DFT results

* rhombohedral Ca2ZrSnO6 (calcium zirconium tin oxide) (#146): r2SCAN shifted to the HSE06 gap direct-transition absorption onset at α = 1 × 10⁴ cm⁻¹ 6.20 eV, calculated absorption onset relative to the band gap 0.21 eV, direct-transition absorption onset at α = 10 × 10⁴ cm⁻¹ 6.46 eV, direct-transition absorption coefficient α(589 nm) 0.00 per μm, ideal PCE at 0.5 μm absorber thickness (direct transitions only) 0.0 %
* orthorhombic Sr2LaGaO5 (strontium lanthanum gallium oxide) (#69): r2SCAN shifted to the HSE06 gap direct-transition absorption onset at α = 1 × 10⁴ cm⁻¹ 5.30 eV, calculated absorption onset relative to the band gap 0.31 eV, direct-transition absorption onset at α = 10 × 10⁴ cm⁻¹ 6.19 eV, direct-transition absorption coefficient α(589 nm) 0.00 per μm, ideal PCE at 0.5 μm absorber thickness (direct transitions only) 0.0 %
* triclinic C18H14N4O2 (#2): r2SCAN+rVV10 shifted to the HSE06 gap direct-transition absorption onset at α = 1 × 10⁴ cm⁻¹ 3.90 eV, calculated absorption onset relative to the band gap 0.07 eV, direct-transition absorption onset at α = 10 × 10⁴ cm⁻¹ 3.97 eV, direct-transition absorption coefficient α(589 nm) 0.00 per μm, ideal PCE at 0.5 μm absorber thickness (direct transitions only) 0.1 %
* HfP2O6F2 (P-3m1): r2SCAN+rVV10 shifted to the HSE06 gap direct-transition absorption onset at α = 1 × 10⁴ cm⁻¹ 7.41 eV, calculated absorption onset relative to the band gap 0.69 eV, direct-transition absorption onset at α = 10 × 10⁴ cm⁻¹ 7.69 eV, direct-transition absorption coefficient α(589 nm) 0.00 per μm, ideal PCE at 0.5 μm absorber thickness (direct transitions only) 0.0 %
* orthorhombic RbNp2F7 (rubidium neptunium fluoride) (#65): r2SCAN shifted to the HSE06 gap direct-transition absorption onset at α = 1 × 10⁴ cm⁻¹ 3.25 eV, calculated absorption onset relative to the band gap 0.49 eV, direct-transition absorption onset at α = 10 × 10⁴ cm⁻¹ 5.03 eV, direct-transition absorption coefficient α(589 nm) 0.00 per μm, ideal PCE at 0.5 μm absorber thickness (direct transitions only) 2.3 %
* triclinic Sr7V4Te12O41 (#2): r2SCAN shifted to the HSE06 gap direct-transition absorption onset at α = 1 × 10⁴ cm⁻¹ 4.01 eV, calculated absorption onset relative to the band gap 0.02 eV, direct-transition absorption onset at α = 10 × 10⁴ cm⁻¹ 4.51 eV, direct-transition absorption coefficient α(589 nm) 0.00 per μm, ideal PCE at 0.5 μm absorber thickness (direct transitions only) 0.0 %
* C12H8CoN4 (C2/c): r2SCAN+rVV10 shifted to the HSE06 gap direct-transition absorption onset at α = 1 × 10⁴ cm⁻¹ 3.74 eV, calculated absorption onset relative to the band gap 0.05 eV, direct-transition absorption onset at α = 10 × 10⁴ cm⁻¹ 4.00 eV, direct-transition absorption coefficient α(589 nm) 0.00 per μm, ideal PCE at 0.5 μm absorber thickness (direct transitions only) 0.4 %
* tetragonal arsenic pentoxide: r2SCAN shifted to the HSE06 gap direct-transition absorption onset at α = 1 × 10⁴ cm⁻¹ 4.65 eV, calculated absorption onset relative to the band gap 0.96 eV, direct-transition absorption onset at α = 10 × 10⁴ cm⁻¹ 5.59 eV, direct-transition absorption coefficient α(589 nm) 0.00 per μm, ideal PCE at 0.5 μm absorber thickness (direct transitions only) 0.0 %
* triclinic BSeS (#2): r2SCAN+rVV10 shifted to the HSE06 gap direct-transition absorption onset at α = 1 × 10⁴ cm⁻¹ 2.95 eV, calculated absorption onset relative to the band gap 0.29 eV, direct-transition absorption onset at α = 10 × 10⁴ cm⁻¹ 3.07 eV, direct-transition absorption coefficient α(589 nm) 0.00 per μm, ideal PCE at 0.5 μm absorber thickness (direct transitions only) 4.9 %
* natron (Na2CO3·10H2O): r2SCAN+rVV10 shifted to the HSE06 gap direct-transition absorption onset at α = 1 × 10⁴ cm⁻¹ 7.63 eV, calculated absorption onset relative to the band gap 1.27 eV, direct-transition absorption onset at α = 10 × 10⁴ cm⁻¹ 8.35 eV, direct-transition absorption coefficient α(589 nm) 0.00 per μm, ideal PCE at 0.5 μm absorber thickness (direct transitions only) 0.0 %
* monoclinic KCe(CO3)2 (#15): r2SCAN+U shifted to the HSE06 gap direct-transition absorption onset at α = 1 × 10⁴ cm⁻¹ 5.54 eV, calculated absorption onset relative to the band gap 1.12 eV, direct-transition absorption onset at α = 10 × 10⁴ cm⁻¹ 7.66 eV, direct-transition absorption coefficient α(589 nm) 0.00 per μm, ideal PCE at 0.5 μm absorber thickness (direct transitions only) 0.0 %
* triclinic Mg2Al4Si5O18 (#1): r2SCAN shifted to the HSE06 gap direct-transition absorption onset at α = 1 × 10⁴ cm⁻¹ 7.37 eV, calculated absorption onset relative to the band gap 1.10 eV, direct-transition absorption onset at α = 10 × 10⁴ cm⁻¹ 8.61 eV, direct-transition absorption coefficient α(589 nm) 0.00 per μm, ideal PCE at 0.5 μm absorber thickness (direct transitions only) 0.0 %